Simulation summary

| Formula | Space group | Case | Method | Remark | Result | experiment |
|---|---|---|---|---|---|---|
| LiSrLa3ZnSb2O12 | P1 | (01-1) surface | DFT-r2SCAN | may be polar | surface energy 1.4 J/m2 | - |
| ZnInGeN₃ | P2₁ | - | DD-r2SCANH with spin-orbit coupling | - | excess of the least direct gap over the band gap by DD-r2SCANH 0.00 eV | - |
| Sr3(AsO4)2 | R-3m | - | r2SCAN+rVV10 | - | energy of formation -2.6 eV/atom | formation enthalpy -2.6446 eV/atom (298 K) |
| Ag₃Al₅S₉ | P1 | - | DFT-r2SCAN | - | volume 22 Å³/atom | - |